DFT results

An O atom (bonded to 2 In and 1 Zn; 3.75 Å from the defect) at an O vacancy holding one H (charge -1; as H on metal; the missing O was bonded to 2 In and 2 Zn; nearest metals Zn at 1.7 Å, In at 1.8 Å, Zn at 2.0 Å, In at 2.4 Å and In at 3.5 Å) in amorphous In-Ga-Zn oxide (In:Ga:Zn = 2:1:3) was studied in r2SCAN meta-GGA (remark: not checked against measurements; a learned potential made the glass; it may ionize in a larger cell; metals trap two of the electrons, and in HSE06 such forms are almost never as stable as charge +1; without the cell's charged background, about 0.2 eV higher per unit of positive charge; with the core hole its sign may differ), where its initial-state O 1s core-level binding energy shift relative to the O average in the defect-free film equals -0.25 eV and its initial-state ΔBE(O 1s) vs. the same atom without the defect equals -0.08 eV.
Zn at the Al position complexed with an interstitial H atom in sapphire (Al2O3) (spin-polarized, total moment 1 μB at charge state +1 and 0 μB at charge state 0) was studied in DD-r²SCAN (remark: such values missed their lab check), where its classical (Franck-Condon) emission energy for radiative electron capture at charge +1 equals 6.86 eV, its vertical absorption energy for exciting an electron from the defect at charge 0 to the conduction band equals 9.91 eV, its vertical emission energy for radiative hole capture at charge state 0 equals 0.24 eV and its vertical optical transition energy for hole ionization at q = +1 equals 3.29 eV.
The band of the Hf-N stretch of N bonded to two C and Hf (mixed with the skeletal bend at N bonded to two C and Hf; the lower in wavenumber of 2 such; one mode per cell) at the reacting site before the step O-Hf(C5H5)(NMe2)2* → O-HfH(C5H5)(NMe2)* + MeN=CH2 (earlier: HfCp(NMe2)3 binds at O-H and loses NMe2 as HNMe2) on α-cristobalite SiO2(101) with 4.9 single silanols per nm² (1.6 nm² cell) was studied in DFT (PBEsol) (remark: not checked against measurements; rough, from few k-points), where its sum of the two in-plane components of the infrared intensity per cell equals 13 km/mol.
Pt at the Zr position in m-ZrO2 (N↑ − N↓ equivalent to 1 μB at q = -1 and 0 μB at q = -2, higher-lying local minimum at q = -1) was studied in r2SCAN meta-GGA (remark: one charge is never the lowest (negative U); such energies were too low in their lab check), where its classical (Franck-Condon) emission energy for radiative electron capture at charge -1 equals 1.53 eV and its vertical absorption energy for exciting an electron from the defect at charge -2 to the conduction band equals 3.41 eV.
NH3-assisted aqueous hydrolysis of the Si-O bond of Si(OH)3-OGe(OH)3 (a cluster model of SiGe's oxide) (microsolvated by 3 extra waters, 1 mol/L etchant, associative route) was studied in LC-ωPBE-D3(BJ)/SMD//B3LYP-D4 (remark: this method missed its lab check), where its Gibbs energy of activation at 25 °C taken as the largest increase from the reactants or any preceding minimum equals 58.2 kJ mol⁻¹ and its log10 of the pseudo-first-order Eyring rate constant per bond in s⁻¹ at 25 °C and 1 mol/L etchant equals 2.6.
The reaction Ge-S + H2 → Ge-H + H-S of one molecule with one Ge-S bond in non-crystalline GeS2 (average of 3 typical bonds) was studied in r²SCAN+rVV10 (remark: this method missed its lab check on reaction energies; a learned potential made the glass), where its reaction energy relative to the gas-phase molecule and the pristine glass (negative = exothermic) equals 0.39 eV.
Within r²SCAN-D4//ωB97X-D3(BJ), gaseous GeCl2(NMe2) (name: dichloro(dimethylamido)germanium) (remark: not checked against measurements; the ion is at best metastable) is found to have an adiabatic ionisation energy of 7.50 eV.
Within HSE06 on r²SCAN+rVV10 geometries, the polar Pca2₁ phase of Hf0.5Zr0.5O2 doped with N on 3.12% of anion sites and compensated by vacancies on 1.56% of O sites (epitaxial constraint: polar phase (111), biaxial strain +2%, orientation of lowest energy for this phase, 1 SQS, Hf16Zr16O61N2) (remark: not checked against measurements) is found to have an E_HOMO − E_HOMO(polar Pca2_1 film), anion-aligned of 0.00 eV and a CBM position referenced to the CBM of the polar Pca21 film, using anion alignment of 0.00 eV.